Relaxed structures from a DFT study of N2H4 adsorbed on Ru(10-15) precovered with 8.9 NH per nm²

They can include metastable forms and reference structures, such as a clean host or a free molecule. Learned potentials proposed many of the starting structures, and made any amorphous part.

A slab (H16N14Ru80), relaxed in rev-vdW-DF2 with the first 40 atoms held:
110
Lattice="12.5651 0 0 -1.1695 10.7792 0 0 0 22.5" pbc="T T F"
Ru 6.883 0.747 6
Ru 6.591 3.442 6
Ru 6.299 6.136 6
Ru 6.006 8.831 6
Ru 0.308 0.034 6.134
Ru 0.016 2.728 6.134
Ru -0.276 5.423 6.134
Ru -0.569 8.118 6.134
Ru 4.544 1.856 6.804
Ru 4.252 4.551 6.804
Ru 3.96 7.246 6.804
Ru 3.667 9.941 6.804
Ru 10.535 1.143 6.937
Ru 10.242 3.838 6.937
Ru 9.95 6.533 6.937
Ru 9.657 9.227 6.937
Ru 2.498 0.271 7.607
Ru 2.205 2.966 7.607
Ru 1.913 5.661 7.607
Ru 1.621 8.355 7.607
Ru 8.196 2.252 7.741
Ru 7.903 4.947 7.741
Ru 7.611 7.642 7.741
Ru 7.318 10.337 7.741
Ru 0.159 1.381 8.411
Ru -0.134 4.075 8.411
Ru -0.426 6.77 8.411
Ru -0.718 9.465 8.411
Ru 6.149 0.667 8.544
Ru 5.857 3.362 8.544
Ru 5.564 6.057 8.544
Ru 5.272 8.752 8.544
Ru 10.385 2.49 9.214
Ru 10.092 5.185 9.214
Ru 9.8 7.88 9.214
Ru 9.508 10.574 9.214
Ru 3.81 1.777 9.348
Ru 3.518 4.471 9.348
Ru 3.225 7.166 9.348
Ru 2.933 9.861 9.348
Ru 8.337 0.905 9.986
Ru 8.064 3.607 10.007
Ru 7.766 6.298 10.011
Ru 7.485 8.985 10.009
Ru 1.745 0.2 10.12
Ru 1.467 2.88 10.119
Ru 1.182 5.582 10.103
Ru 0.888 8.275 10.106
Ru 5.976 2.006 10.768
Ru 5.704 4.724 10.789
Ru 5.404 7.39 10.799
Ru 5.094 10.1 10.765
Ru 12.007 1.3 10.932
Ru 11.682 3.993 10.928
Ru 11.411 6.692 10.918
Ru 11.099 9.384 10.93
Ru 3.874 0.411 11.555
Ru 3.616 3.123 11.607
Ru 3.309 5.816 11.596
Ru 3.036 8.518 11.609
Ru 9.662 2.429 11.889
Ru 9.394 5.083 11.856
Ru 9.098 7.83 11.854
Ru 8.794 10.485 11.89
Ru 1.73 1.549 12.34
Ru 1.06 6.928 12.305
Ru 1.383 4.247 12.37
Ru 0.818 9.628 12.376
Ru 7.539 0.813 12.45
Ru 7.158 3.451 12.527
Ru 6.567 8.943 12.507
Ru 6.894 6.209 12.632
N 8.742 6.404 13.21
N 9.296 1.01 13.279
Ru 5.245 1.954 13.303
Ru 11.939 2.708 13.268
Ru 5.039 4.599 13.345
Ru 11.666 5.311 13.276
Ru 11.368 8.088 13.286
Ru 4.404 10.029 13.307
Ru 11.079 10.69 13.27
N 10.114 3.823 13.37
Ru 4.744 7.385 13.411
N 9.534 9.214 13.369
N 0.657 1.433 14.032
N 0.088 6.819 14.07
H 9.701 1.058 14.226
H 9.57 3.765 14.24
N 0.456 4.132 14.182
H 9.117 6.451 14.169
H 8.99 9.156 14.238
N -0.113 9.532 14.174
N 6.23 3.324 14.362
N 5.891 6.07 14.392
H 2.358 7.754 14.417
N 5.699 8.911 14.358
N 5.156 0.565 14.672
H 2.505 5.532 14.695
H 1.161 1.482 14.924
N 3.162 7.371 14.948
H 0.466 6.808 15.025
H 0.277 9.6 15.122
H 0.794 4.165 15.152
H 6.551 3.379 15.336
H 6.281 6.08 15.343
H 6.037 8.946 15.328
H 5.725 0.652 15.528
N 2.716 6.109 15.533
H 3.351 8.024 15.718
H 3.567 5.671 15.909

A slab (H16N14Ru80), relaxed in rev-vdW-DF2 with the first 40 atoms held:
110
Lattice="12.5651 0 0 -1.1695 10.7792 0 0 0 22.5" pbc="T T F"
Ru 6.883 0.747 6
Ru 6.591 3.442 6
Ru 6.299 6.136 6
Ru 6.006 8.831 6
Ru 0.308 0.034 6.134
Ru 0.016 2.728 6.134
Ru -0.276 5.423 6.134
Ru -0.569 8.118 6.134
Ru 4.544 1.856 6.804
Ru 4.252 4.551 6.804
Ru 3.96 7.246 6.804
Ru 3.667 9.941 6.804
Ru 10.535 1.143 6.937
Ru 10.242 3.838 6.937
Ru 9.95 6.533 6.937
Ru 9.657 9.227 6.937
Ru 2.498 0.271 7.607
Ru 2.205 2.966 7.607
Ru 1.913 5.661 7.607
Ru 1.621 8.355 7.607
Ru 8.196 2.252 7.741
Ru 7.903 4.947 7.741
Ru 7.611 7.642 7.741
Ru 7.318 10.337 7.741
Ru 0.159 1.381 8.411
Ru -0.134 4.075 8.411
Ru -0.426 6.77 8.411
Ru -0.718 9.465 8.411
Ru 6.149 0.667 8.544
Ru 5.857 3.362 8.544
Ru 5.564 6.057 8.544
Ru 5.272 8.752 8.544
Ru 10.385 2.49 9.214
Ru 10.092 5.185 9.214
Ru 9.8 7.88 9.214
Ru 9.508 10.574 9.214
Ru 3.81 1.777 9.348
Ru 3.518 4.471 9.348
Ru 3.225 7.166 9.348
Ru 2.933 9.861 9.348
Ru 8.336 0.905 9.995
Ru 8.065 3.606 10.009
Ru 7.771 6.296 10
Ru 7.481 8.986 10.011
Ru 1.747 0.201 10.119
Ru 1.474 2.877 10.115
Ru 1.184 5.587 10.106
Ru 0.89 8.274 10.105
Ru 5.974 2.006 10.768
Ru 5.693 4.723 10.8
Ru 5.406 7.389 10.799
Ru 5.091 10.101 10.774
Ru 12.002 1.301 10.931
Ru 11.676 3.991 10.923
Ru 11.41 6.693 10.914
Ru 11.1 9.385 10.925
Ru 3.872 0.406 11.554
Ru 3.617 3.132 11.611
Ru 3.319 5.807 11.582
Ru 3.03 8.514 11.618
Ru 9.401 5.082 11.85
Ru 9.101 7.835 11.85
Ru 9.67 2.424 11.884
Ru 8.794 10.486 11.884
Ru 1.73 1.554 12.337
Ru 1.341 4.24 12.341
Ru 1.058 6.928 12.307
Ru 0.818 9.629 12.372
Ru 7.524 0.817 12.469
Ru 7.148 3.454 12.521
Ru 6.557 8.938 12.52
Ru 6.942 6.207 12.608
N 8.779 6.407 13.204
N 9.293 1.009 13.274
Ru 5.244 1.946 13.305
Ru 11.938 2.712 13.273
Ru 11.664 5.312 13.286
Ru 11.368 8.094 13.277
Ru 4.385 10.012 13.316
Ru 11.078 10.693 13.265
N 10.115 3.82 13.372
Ru 5.059 4.638 13.409
Ru 4.774 7.341 13.412
N 9.534 9.22 13.367
N 0.658 1.434 14.03
N 0.086 6.829 14.076
H 9.707 1.052 14.217
H 9.563 3.761 14.236
N 0.454 4.135 14.214
H 9.143 6.449 14.167
H 8.986 9.161 14.234
N -0.114 9.536 14.167
H 2.389 6.696 14.308
N 6.264 3.299 14.363
N 6.031 6.108 14.373
N 5.668 8.899 14.368
H 2.593 4.607 14.561
N 5.151 0.561 14.68
H 1.156 1.47 14.926
N 3.456 5.069 14.912
N 3.254 6.524 14.87
H 0.392 6.888 15.054
H 0.302 9.604 15.103
H 0.659 4.128 15.223
H 6.602 3.311 15.333
H 6.41 6.149 15.329
H 6.002 8.951 15.339
H 5.735 0.635 15.527
H 3.141 6.902 15.82
H 3.651 4.774 15.876

A slab (H16N14Ru80), relaxed in rev-vdW-DF2 with the first 40 atoms held:
110
Lattice="12.5651 0 0 -1.1695 10.7792 0 0 0 22.5" pbc="T T F"
Ru 6.883 0.747 6
Ru 6.591 3.442 6
Ru 6.299 6.136 6
Ru 6.006 8.831 6
Ru 0.308 0.034 6.134
Ru 0.016 2.728 6.134
Ru -0.276 5.423 6.134
Ru -0.569 8.118 6.134
Ru 4.544 1.856 6.804
Ru 4.252 4.551 6.804
Ru 3.96 7.246 6.804
Ru 3.667 9.941 6.804
Ru 10.535 1.143 6.937
Ru 10.242 3.838 6.937
Ru 9.95 6.533 6.937
Ru 9.657 9.227 6.937
Ru 2.498 0.271 7.607
Ru 2.205 2.966 7.607
Ru 1.913 5.661 7.607
Ru 1.621 8.355 7.607
Ru 8.196 2.252 7.741
Ru 7.903 4.947 7.741
Ru 7.611 7.642 7.741
Ru 7.318 10.337 7.741
Ru 0.159 1.381 8.411
Ru -0.134 4.075 8.411
Ru -0.426 6.77 8.411
Ru -0.718 9.465 8.411
Ru 6.149 0.667 8.544
Ru 5.857 3.362 8.544
Ru 5.564 6.057 8.544
Ru 5.272 8.752 8.544
Ru 10.385 2.49 9.214
Ru 10.092 5.185 9.214
Ru 9.8 7.88 9.214
Ru 9.508 10.574 9.214
Ru 3.81 1.777 9.348
Ru 3.518 4.471 9.348
Ru 3.225 7.166 9.348
Ru 2.933 9.861 9.348
Ru 8.332 0.896 10.024
Ru 8.04 3.598 10.035
Ru 7.746 6.301 10.022
Ru 7.445 8.988 10
Ru 1.8 0.203 10.124
Ru 1.501 2.885 10.102
Ru 1.208 5.589 10.103
Ru 0.924 8.273 10.123
Ru 6.011 2.017 10.803
Ru 5.715 4.708 10.805
Ru 5.423 7.398 10.796
Ru 5.122 10.105 10.798
Ru 11.955 1.304 10.916
Ru 11.669 3.992 10.916
Ru 11.372 6.679 10.917
Ru 11.101 9.384 10.888
Ru 3.871 0.419 11.701
Ru 9.668 2.398 11.665
Ru 3.571 3.108 11.672
Ru 9.372 5.121 11.662
Ru 3.276 5.81 11.681
Ru 9.116 7.792 11.741
Ru 2.989 8.508 11.7
Ru 8.82 10.513 11.742
Ru 1.482 1.56 12.338
Ru 1.24 4.223 12.281
Ru 0.904 6.877 12.339
Ru 0.644 9.612 12.346
Ru 7.703 0.845 12.592
Ru 7.439 3.536 12.621
Ru 7.12 6.218 12.587
Ru 6.768 8.915 12.55
Ru 11.815 2.704 13.174
Ru 11.533 5.278 13.177
Ru 11.294 8.074 13.296
N 9.46 9.206 13.26
Ru 11.01 10.703 13.296
Ru 5.304 1.945 13.429
Ru 5.015 4.632 13.44
Ru 4.704 7.322 13.43
Ru 4.415 10.024 13.439
N 4.058 0.448 13.718
N 3.76 3.142 13.694
N 3.467 5.816 13.704
N 3.173 8.524 13.714
N 7.213 2.139 14.023
N 6.921 4.853 14.022
N 6.611 7.536 13.983
N 6.322 10.225 13.988
N 0.545 1.504 14.137
N -0.025 6.73 14.138
H 8.899 9.144 14.116
N -0.214 9.519 14.228
H 2.964 3.049 14.339
H 2.368 8.443 14.348
H 3.253 0.364 14.351
H 9.304 4.737 14.408
H 2.671 5.728 14.351
H 9.565 2.654 14.535
N 10.455 3.108 14.809
N 10.258 4.563 14.783
H 6.959 7.596 14.947
H 7.469 2.134 15.018
H 7.175 4.922 15.016
H 6.678 10.241 14.951
H 0.877 1.478 15.11
H 0.292 6.828 15.111
H 0.112 9.554 15.204
H 10.746 2.804 15.746
H 10.356 4.963 15.725

A slab (H16N14Ru80), relaxed in rev-vdW-DF2 with the first 40 atoms held:
110
Lattice="12.5651 0 0 -1.1695 10.7792 0 0 0 22.5" pbc="T T F"
Ru 6.883 0.747 6
Ru 6.591 3.442 6
Ru 6.299 6.136 6
Ru 6.006 8.831 6
Ru 0.308 0.034 6.134
Ru 0.016 2.728 6.134
Ru -0.276 5.423 6.134
Ru -0.569 8.118 6.134
Ru 4.544 1.856 6.804
Ru 4.252 4.551 6.804
Ru 3.96 7.246 6.804
Ru 3.667 9.941 6.804
Ru 10.535 1.143 6.937
Ru 10.242 3.838 6.937
Ru 9.95 6.533 6.937
Ru 9.657 9.227 6.937
Ru 2.498 0.271 7.607
Ru 2.205 2.966 7.607
Ru 1.913 5.661 7.607
Ru 1.621 8.355 7.607
Ru 8.196 2.252 7.741
Ru 7.903 4.947 7.741
Ru 7.611 7.642 7.741
Ru 7.318 10.337 7.741
Ru 0.159 1.381 8.411
Ru -0.134 4.075 8.411
Ru -0.426 6.77 8.411
Ru -0.718 9.465 8.411
Ru 6.149 0.667 8.544
Ru 5.857 3.362 8.544
Ru 5.564 6.057 8.544
Ru 5.272 8.752 8.544
Ru 10.385 2.49 9.214
Ru 10.092 5.185 9.214
Ru 9.8 7.88 9.214
Ru 9.508 10.574 9.214
Ru 3.81 1.777 9.348
Ru 3.518 4.471 9.348
Ru 3.225 7.166 9.348
Ru 2.933 9.861 9.348
Ru 8.341 0.906 10
Ru 8.071 3.608 9.997
Ru 7.763 6.293 9.998
Ru 7.483 8.987 9.997
Ru 1.741 0.199 10.104
Ru 1.484 2.88 10.134
Ru 1.181 5.589 10.114
Ru 0.899 8.283 10.14
Ru 5.977 2.001 10.788
Ru 5.68 4.721 10.775
Ru 5.393 7.388 10.775
Ru 5.096 10.107 10.79
Ru 11.996 1.303 10.931
Ru 11.678 3.996 10.91
Ru 11.415 6.691 10.906
Ru 11.098 9.379 10.92
Ru 3.95 0.421 11.606
Ru 3.643 3.164 11.627
Ru 3.305 5.808 11.595
Ru 3.067 8.482 11.628
Ru 9.091 7.813 11.848
Ru 9.679 2.433 11.863
Ru 9.397 5.095 11.858
Ru 8.795 10.482 11.858
Ru 1.054 6.936 12.333
Ru 1.658 1.559 12.401
Ru 1.344 4.226 12.355
Ru 7.547 0.821 12.488
Ru 7.149 3.514 12.498
Ru 6.931 6.204 12.497
Ru 6.568 8.882 12.499
Ru 0.782 9.597 12.489
N 9.324 1.014 13.245
N 8.714 6.398 13.235
N 2.948 0.337 13.301
Ru 11.915 2.721 13.264
Ru 5.041 4.651 13.308
Ru 11.662 5.309 13.28
Ru 4.754 7.323 13.306
Ru 11.325 8.062 13.268
Ru 11.018 10.684 13.277
Ru 5.364 1.977 13.36
N 10.096 3.828 13.37
N 9.494 9.2 13.362
Ru 4.498 10.005 13.364
N 0.544 1.425 14.098
N 0.064 6.825 14.088
H 9.73 1.055 14.193
H 9.527 3.768 14.224
N 0.447 4.129 14.211
H 9.114 6.446 14.185
H 8.939 9.138 14.224
N -0.258 9.49 14.245
H 3.317 0.373 14.265
N 6.309 3.465 14.366
H 2.459 6.74 14.408
N 5.736 8.749 14.368
H 2.695 4.644 14.606
N 5.358 0.586 14.746
N 3.584 5.105 14.889
N 3.387 6.559 14.851
H 1.02 1.452 15.007
H 0.355 6.898 15.07
H 0.662 4.104 15.218
H 0.135 9.551 15.193
H 6.695 3.488 15.316
H 6.118 8.801 15.319
H 5.956 0.654 15.582
H 3.856 4.816 15.835
H 3.415 6.954 15.8

A slab (H16N14Ru80), relaxed in rev-vdW-DF2 with the first 40 atoms held:
110
Lattice="12.5651 0 0 -1.1695 10.7792 0 0 0 22.5" pbc="T T F"
Ru 6.883 0.747 6
Ru 6.591 3.442 6
Ru 6.299 6.136 6
Ru 6.006 8.831 6
Ru 0.308 0.034 6.134
Ru 0.016 2.728 6.134
Ru -0.276 5.423 6.134
Ru -0.569 8.118 6.134
Ru 4.544 1.856 6.804
Ru 4.252 4.551 6.804
Ru 3.96 7.246 6.804
Ru 3.667 9.941 6.804
Ru 10.535 1.143 6.937
Ru 10.242 3.838 6.937
Ru 9.95 6.533 6.937
Ru 9.657 9.227 6.937
Ru 2.498 0.271 7.607
Ru 2.205 2.966 7.607
Ru 1.913 5.661 7.607
Ru 1.621 8.355 7.607
Ru 8.196 2.252 7.741
Ru 7.903 4.947 7.741
Ru 7.611 7.642 7.741
Ru 7.318 10.337 7.741
Ru 0.159 1.381 8.411
Ru -0.134 4.075 8.411
Ru -0.426 6.77 8.411
Ru -0.718 9.465 8.411
Ru 6.149 0.667 8.544
Ru 5.857 3.362 8.544
Ru 5.564 6.057 8.544
Ru 5.272 8.752 8.544
Ru 10.385 2.49 9.214
Ru 10.092 5.185 9.214
Ru 9.8 7.88 9.214
Ru 9.508 10.574 9.214
Ru 3.81 1.777 9.348
Ru 3.518 4.471 9.348
Ru 3.225 7.166 9.348
Ru 2.933 9.861 9.348
Ru 8.34 0.906 9.983
Ru 8.055 3.605 10.015
Ru 7.769 6.3 10.001
Ru 7.492 8.985 10.005
Ru 1.767 0.197 10.103
Ru 1.482 2.882 10.101
Ru 1.19 5.59 10.102
Ru 0.9 8.273 10.109
Ru 5.967 2.003 10.789
Ru 5.692 4.724 10.79
Ru 5.407 7.386 10.798
Ru 5.096 10.105 10.772
Ru 12.009 1.294 10.912
Ru 11.676 3.994 10.922
Ru 11.417 6.697 10.915
Ru 11.102 9.383 10.929
Ru 3.882 0.424 11.577
Ru 3.31 5.828 11.61
Ru 3.043 8.517 11.621
Ru 3.596 3.116 11.672
Ru 9.396 5.078 11.845
Ru 9.116 7.829 11.849
Ru 9.679 2.429 11.879
Ru 8.817 10.479 11.879
Ru 1.615 1.526 12.309
Ru 1.299 4.245 12.333
Ru 1.07 6.926 12.313
Ru 7.557 0.825 12.444
Ru 0.811 9.631 12.371
Ru 7.188 3.453 12.482
Ru 6.586 8.938 12.494
Ru 6.916 6.196 12.586
N 8.75 6.399 13.208
N 9.312 1.013 13.269
Ru 5.275 1.954 13.337
Ru 11.938 2.699 13.287
Ru 5.021 4.622 13.304
Ru 11.649 5.311 13.277
Ru 11.37 8.089 13.284
Ru 4.453 10.029 13.331
Ru 11.084 10.693 13.288
N 10.091 3.826 13.37
Ru 4.796 7.362 13.421
N 9.533 9.204 13.364
N 3.74 3.177 13.748
N 0.659 1.43 14.076
N 0.083 6.815 14.069
H 9.705 1.063 14.22
H 9.543 3.765 14.238
N 0.436 4.137 14.2
H 9.122 6.418 14.169
H 8.976 9.141 14.226
N -0.108 9.525 14.177
H 2.913 3.026 14.337
N 5.961 5.978 14.382
H 2.421 7.787 14.434
N 5.747 8.892 14.357
N 5.262 0.561 14.697
H 2.452 5.579 14.676
H 1.094 1.454 15.006
H 0.468 6.81 15.022
N 3.209 7.369 14.961
H 0.277 9.578 15.127
H 0.729 4.201 15.183
H 6.414 6.045 15.301
H 6.095 8.944 15.323
N 2.716 6.113 15.525
H 5.715 0.643 15.617
H 3.414 8.003 15.743
H 3.561 5.621 15.848
